DFT results

La4NiIr2 in No. 12; r2SCAN; per-atom electron population of the occupied La(5d) states 2.1; lanthanum 5d band centre (filled states only, Fermi level at zero) -2.21 eV; per-atom electron population of the occupied La(4f) states 0.2; lanthanum 4f band centre (filled states only, Fermi level at zero) -2.22 eV; per-atom electron population of the occupied Ni(3d) states 8.9; nickel 3d band centre (filled states only, Fermi level at zero) -1.70 eV